HSE run on beta-Ga2O3 (C2/m), Ti on Ga's site next to Zn on Ga's site, in its lowest form at each charge (remark: the supercell may bias an open shell's anisotropy; not checked against measurements) finished: P_min (q = -1, EF at VBM), lowest principal value of the elastic dipole tensor Pij (P > 0 for expansion) = 6.3 eV, median eigenvalue of Pij for q = -1 and EF = Ev (positive = lattice expansion) = 7.6 eV, P_max(q = -1, EF = E_VBM), largest eigenvalue of the elastic dipole tensor (positive = expansion) = 8.3 eV
BEEF-vdW on rev-vdW-DF2 geometries run on pristine (100) facet of Cu, ordered monolayer of the carboxylic acid C7HF5O2 (R-COOH → RCOO* + ½ H2, R = pentafluorophenyl), packing density 3.16 molecules/nm², 2 per supercell (remark: this kind of calculation missed its lab check; such changes were mostly too negative) finished: WF shift vs. uncoated substrate = 0.29 eV
LAK on r2SCAN geometries run on glassy In2O3, In atom (bonded to 6 O; 3.94 Å from the defect) at interstitial H (charge -1; as a hydroxyl; nearest metals In at 2.5 Å, In at 2.6 Å, In at 2.7 Å, In at 2.9 Å and In at 3.0 Å) (remark: such values missed their lab check, which had only other elements; a learned potential made the glass; it may ionize in a larger cell; metals trap two of the electrons, and in HSE06 such forms are almost never as stable as charge +1; the sign means little, as η is near 1) finished: C_Q (e²qQ/h) of ¹¹⁵In = -140 MHz
PBEsol on r2SCAN geometries run on RhSi (Pnma), Ag migration by the vacancy mechanism, on Si's site, paired with a vacancy of Si, axes b < a < c (remark: not checked against measurements) finished: binding energy of the solute–vacancy pair (positive values mean binding) = 0.41 eV
HSE06 on r2SCAN geometries run on amorphous In-Ga-Zn oxide (In:Ga:Zn = 1:2:1), Ga atom (neighbours O at 1.82, 1.87 and 1.89 Å; H at 1.58 Å; nearest metal Zn at 2.86 Å; 1.58 Å from the defect) at an O vacancy with one H 2.0 Å away (charge 0; as H on metal; the missing O was bonded to 2 Ga and 1 Zn; the metals nearest to the vacant site are Ga at 1.6 Å, Zn at 2.1 Å, Ga at 2.3 Å, Ga at 3.1 Å and Zn at 3.1 Å) (remark: not checked against measurements; a learned potential made the glass; this method's Ga and In couplings were 30 to 70% too small in two measured radicals; the isotropic part lacks core polarization; this form is never the stable one in HSE06) finished: Fermi contact term of the ⁶⁹Ga nucleus = 49.4 MHz, ⁶⁹Ga principal hyperfine coupling (smallest in magnitude) = 43.7 MHz, ⁶⁹Ga hyperfine tensor eigenvalue of second-largest magnitude = 44.2 MHz, principal ⁶⁹Ga hyperfine coupling constant of largest magnitude = 60.4 MHz
r2SCAN+rVV10 run on β-Si3N4(0001) with Cl and NH coverages of 6.0 and 6.0 nm⁻², etch step (*N)2(*NH)SiCl + HF(g) + H2O(g) → (*N)(*NH)SiClF + *NH + H2O(g) (HF breaking the Si-N back bond (to *N), with H2O as the proton's relay), 1.50 nm² supercell finished: interatomic distance between the newly bonded Si and F atoms in the product = 1.60 Å, interatomic distance between the newly bonded N and H atoms in the product = 1.02 Å
harmonic transition-state theory on rev-vdW-DF2 run on reaction AlH3(N(CH3)3)* → AlH2(N(CH3)3)* + H* on Ir(111) precovered with 3.1 acac per nm², 1.61 nm² cell, acac: acetylacetonate (remark: this method missed its lab check on clean surfaces' barriers; a bond is so stretched that an adsorbate may be little more than its pieces; the layer rearranges into a higher form than its reference, and a lower one may exist; an adsorbed state may be short-lived; it may split as it lands; the layer has a lower arrangement that the search missed; the search may have missed a lower arrangement of the layer; may be too fast, as any rise to the separated fragments isn't counted) finished: log10 k_fwd (s⁻¹) at 200 °C = 10.9, log10 k_fwd (s⁻¹) at 300 °C = 11.4, log10 k_fwd (s⁻¹) at 400 °C = 11.7
HSE run on monoclinic HfO2, complex of Ti incorporated on the Hf sublattice and an interstitial N atom, μ_tot(q = +3) = 0 μB, μ_tot(q = +2) = 1 μB, q = +2 in a metastable atomic configuration (remark: it has rearranged away from the named sites; such barriers missed their lab check, and real ones can be far lower) finished: Marcus activation energy for electron capture by the defect in charge state +3 = 0.49 eV
r2SCAN on HSE06 geometries run on quartz (SiO2) (P3221, no. 154), Bi incorporated on the Si sublattice, charge 0, spin 1/2, about C1 symmetry, nucleus: O with 1 Si at 1.60 Å and 1 Bi at 2.02 Å, 3.15 Å from the atom with the most spin (remark: in a test radical the isotropic part was over 25% off the all-electron value) finished: ¹⁷O hyperfine coupling (Axx + Ayy + Azz)/3 = -55.3 MHz, anisotropic part b of the ¹⁷O hyperfine interaction (A∥ = a_iso + 2b) = -11.3 MHz
r²SCAN run on amorphous oxide of Ga and Zn in the atomic ratio 1:5, O atom (bonded to 4 Zn; 3.19 Å from the defect) at interstitial H (charge +1; as a hydroxyl; nearest metals Zn at 2.4 Å, Ga at 2.5 Å, Zn at 2.6 Å, Zn at 2.6 Å and Zn at 2.8 Å) (remark: not checked against measurements; a learned potential made the glass; includes a lasting rearrangement of the glass; without the cell's charged background, about 0.2 eV higher per unit of positive charge; with the core hole its sign may differ) finished: O 1s binding energy shift in the initial-state approximation, relative to the O mean in the pristine film = -0.01 eV, ΔEB(O 1s, initial state) with respect to the same site in the defect-free cell = 0.07 eV
r²SCAN run on zinc-blende InP (F-43m, no. 216), complex of Be incorporated on the In sublattice and a P-on-In antisite, charge -1, Cs symmetry, local vibrational mode: the highest of 13 found about its light atoms (remark: further local modes may be missing; the cell may be too small) finished: kinetic energy distribution (KED) fraction for the Be atom in the defect = 0.82, greater of the fractional contributions to the mode kinetic energy from the 2 P neighbours 2.24 Å away from the Be of the defect = 0.09, mode KE fraction on one P at 2.24 Å from defect Be (lower of 2 values) = 0.06, vibration angle of the defect's Be atom from a ⟨110⟩ direction = 14 °
r2SCAN on HSE06 geometries run on HfZrO4 (Pc, no. 7), Ta incorporated on the Hf sublattice, polar orthorhombic phase, Hf and Zr in alternate (001) planes, charge -1, spin 1, about C1 symmetry, nucleus: Ta with 7 O at 2.11 to 2.30 Å, part of the defect and with the most spin (remark: transition-metal guests' couplings missed their lab check; the orbital term is left out, and may be large; the isotropic part lacks core polarization; in a test radical the isotropic part was over 25% off the all-electron value) finished: axial component b of the ¹⁸¹Ta hyperfine tensor (A∥ = A_iso + 2b) = 12.8 MHz
harmonic transition-state theory on optB88-vdW//rev-vdW-DF2 run on Hf(NH2)Br2* dissociation into HfBr2* and NH2* on the Hf/N-terminated HfN(100) surface (remark: the same calculation in rev-vdW-DF2 missed its lab check on barriers) finished: log10 k_fwd (s⁻¹) at 200 °C = 2.8, log10 k_fwd (s⁻¹) at 300 °C = 4.6, log10 k_fwd (s⁻¹) at 400 °C = 5.8, 300 °C reverse rate constant per site at unit coverages, log10(k/s⁻¹) = 9.1
r2SCAN+rVV10 run on Sb_4 supported on non-terminated Si(100) with a p(2×2) buckled-dimer structure, lowest-energy isomer identified, without surface reaction (remark: this method missed its lab check; the intact adatom is only metastable) finished: Eb = [n E_adatom/slab − E_cluster/slab − (n − 1) E_slab]/n = 0.56 eV, adatom detachment energy (one atom, final state an isolated adatom) = 1.25 eV
RPBE + transition-state theory with a kT/h prefactor run on threefold-coordinated Si atom with one dangling bond and three O neighbours, near the interface between SiO2 and Si0.75Ge0.25(001) strained to the Si lattice, 3.6 Å into the amorphous SiO2 from interface 2, total charge 0, reaction: Si-H + H2S → Si-SH + H2 (remark: one path at one site in one model; the products have a lower arrangement; not checked against measurements) finished: base-10 logarithm of the reverse rate constant (s⁻¹) including zero-point energy at 125 °C = -9.2, base-10 logarithm of the reverse rate constant (s⁻¹) including zero-point energy at 400 °C = 0.1
a mean-field microkinetic model on rev-vdW-DF2 (worse than guessing on published processes) run on thermal NiAl ALD (starting surface: Al/Ni-terminated NiAl(110), precursor order: Ni(CO)4, AlH3(N(CH3)3)), doses: 10 Pa for 2 s then 100 Pa for 10 s, with 5 s purges (remark: this model missed its lab check; growth from the precursor alone may be false; the model has no sink for the precursor's carbon, so any that stays limits growth; unlimited, CVD-like growth from an endless supply of gas, off the film's composition, with solid Al2O3 favoured; the co-reactant alone keeps depositing its own metal) finished: net Al growth per cycle at 400 °C = 1.1e+07 atoms/nm², net Ni growth per cycle at 400 °C = 160000 atoms/nm²
PBEsol on rescaled r2SCAN geometries run on ZrN (Fm-3m, no. 225), isolated 2.29 nm thick (100) slab, 10-layer slab (remark: this method missed its lab check on elements' work functions) finished: WF = 2.35 eV
r²SCAN run on O vacancy with added N near the Al2O3/Ge(001) interface, depth 0.4 Å into a-Al2O3 above interface 1, the upper Ge(001) face (remark: one site in one model; the same calculation in HSE06 missed its lab check) finished: defect level (0/-1) above EV of germanium = 0.05 eV
r2SCAN+rVV10 run on bare amorphous InGaZnO4, etch step F2(g) → F (on 1 O) + F (on 2 Zn) (F2 breaking its F-F bond), 1.16 nm² cell (remark: not checked against measurements; a lower product lies off this path; one patch of a glass that a learned potential made) finished: product energy relative to the separated reactants = -2.69 eV
r2SCAN+rVV10 on rescaled r2SCAN geometries run on ZrSi2 (Cmcm, no. 63), one P atom captured by the Zr monovacancy, P adjacent to 2 Si and 5 Zr, one Si_Zr antisite formed by Si vacating its own site, E_f(vacancy) included, reference states: P2 gas for P, the pure element for removed Zr (remark: not checked against measurements) finished: solution energy without ZPE correction = 3.10 eV, solution energy including r2SCAN zero-point energy = 3.13 eV
r2SCAN on r2SCAN+rVV10 geometries run on hydroxylated α-Al2O3(0001), with 15.3 bridging OH per nm², C atom (in a molecule with no bond to the surface; bonded to 2 H, C and Si) of intact adsorbed (3-aminopropyl)triethoxysilane, coverage 0.73 per nm² finished: ground-state q_Bader(C) = -0.74 e, final-state partial charge on C from Bader analysis, including the charge of the core hole = -1.41 e, number of electrons gained by the adsorbate on core-hole formation from Bader analysis, which overestimates the charge transfer = 0.07
harmonic transition-state theory on optB88-vdW//rev-vdW-DF2 run on the reaction HCOOH* → HCOO* + H* on Mo(321) precovered with 3.0 (CH3)3CN per nm², 1.67 nm² cell (remark: the same calculation in rev-vdW-DF2 missed its lab check on clean surfaces' barriers; the layer rearranges into a higher form than its reference, and a lower one may exist; the layer has a lower arrangement that the search missed; counts from the reactant's rearranged layer; the search may have missed a lower arrangement of the layer) finished: 300 °C reverse rate constant per site at unit coverages, log10(k/s⁻¹) = -7.4
GGA-PBEsol run on wurtzite AlN with C and O substituting for 4.17% and 4.17% of the anions, respectively, zero stress, Al48C2N44O2 supercell, lowest-energy unconstrained polarization switching path found for 48 formula units (remark: not checked against measurements) finished: ferroelectric switching energy barrier = 83.5 meV per formula unit
r2SCAN+rVV10 run on a single W adatom on two layers of pseudomorphic Nb on Ta(110) (remark: the added element's arrangement is assumed) finished: distance to the closest Nb atom at the energetically most favorable site = 2.44 Å, perpendicular height over the clean surface's highest atom, in the most favorable site = 1.62 Å, Bader charge q in the most favorable site = -0.65 e, absolute Hirshfeld spin moment of the adatom at its most stable site = 0.00 μB